DFT results

gaseous AlCl2(AsH3), name: (arsine)dichloroaluminium
functional: r²SCAN-D4//ωB97X-D3(BJ)
remark: not checked against measurements
vertical IE: 7.55 eV
adiabatic ionization energy (AIE): 6.45 eV
vertical electron affinity (VEA): 1.01 eV
AEA (anion consists of loosely bound fragments): 1.76 eV
anion VDE (anion is a weakly bound complex of fragments): 2.63 eV

CH₃CH₂CH₂C(ads) on Al-terminated CuAl₂(001), θ phase
functional: rev-vdW-DF2
Bader charge on the adsorbate (net): -2.00 e
work-function difference between the surface with and without the adsorbate, one adsorbate per 1.46 nm²: -0.08 eV
top harmonic vibrational frequency of the adsorbed species: 2996 cm⁻¹

the sublimation Al2(C9H10NO)2(Me)4(s) → Al2(C9H10NO)2(Me)4(g) (C9H10NO has SMILES [O-]C1CCCc2cccnc21), molecular crystal, space group C2, 1 formula unit per primitive cell, an ordered model of a disordered crystal
functional: PBE0-D4//rev-vdW-DF2
remark: the same calculation in rev-vdW-DF2 missed its lab check on differences between like compounds
static sublimation energy without vibrational contributions: 163.9 kJ mol⁻¹
heat of sublimation at 298 K (approximated as static energy − 2RT): 158.9 kJ mol⁻¹
van der Waals (D4) contribution to the static-lattice sublimation energy: 163.5 kJ mol⁻¹

ZrC in Fm-3m, cleavage on the (100) plane, cut between atomic planes 2.36 Å apart, with Zr and C outermost on both sides
functional: PBEsol on rescaled r²SCAN geometries
remark: not checked against measurements
relaxed W_sep (1×1 cell, total for the two surfaces): 3.65 J/m2
rigid decohesion energy (sum over both surfaces, no relaxation): 3.82 J/m2
σ_max of the rigid traction–separation curve (estimated at the r²SCAN peak position): 29.0 GPa